NiAuSe2 (R-3m) by r²SCAN => computed band gap in the presence of spin-orbit coupling 0.00 eV
La2IrSi2 (C2/m) by r²SCAN => computed band gap in the presence of spin-orbit coupling 0.00 eV
PdPt9In2 (P4/mmm) by r²SCAN => computed band gap in the presence of spin-orbit coupling 0.00 eV
Na4LaY3Te8 (R-3m) by r²SCAN+rVV10 => computed band gap in the presence of spin-orbit coupling 1.28 eV